First-principles data

DFT-HSE06 gives the (N_C + Be_C) complex in cubic diamond (C) (charge 0, spin 1/2, about Cs symmetry, nucleus: C with 4 C at 1.49 to 1.55 Å, 1.49 Å from the atom with the most spin) a ¹³C Fermi contact term a of -12.2 MHz, a ¹³C anisotropic hyperfine parameter b (A∥ = a + 2b) of 1.87 MHz, a Voronoi atomic spin population ρ of 0.003 electrons, a PAW-sphere s spin population of the atom of -0.002 electrons and a site-projected net spin of p character (PAW sphere) of -0.002 electrons.